DFT results

Within r2SCAN, ZrV2 in P63/mmc is found to have a plasma frequency of 2.89 eV, a rms Fermi velocity of 2.19 ×10⁵ m/s, a resistivity times mean free path of 14.6 ×10⁻¹⁶ Ω m², a lowest plasma frequency of 2.46 eV, a highest plasma frequency of 3.08 eV and a resistivity times mean free path along best axis of 13.4 ×10⁻¹⁶ Ω m².

Within r2SCAN+rVV10, RbNbSe3 in Cmc21 is found to have a plasma frequency of 0.47 eV, a rms Fermi velocity of 1.81 ×10⁵ m/s, a resistivity times mean free path of 440 ×10⁻¹⁶ Ω m², a lowest plasma frequency of 0.39 eV, a highest plasma frequency of 0.60 eV and a resistivity times mean free path along best axis of 288 ×10⁻¹⁶ Ω m².